First-principles data

Be3Ni4P in Im-3m, #229 | r²SCAN | formation energy: -0.43 eV/atom
VWO4 in C2/m | r2SCAN+U | formation energy: -2.32 eV/atom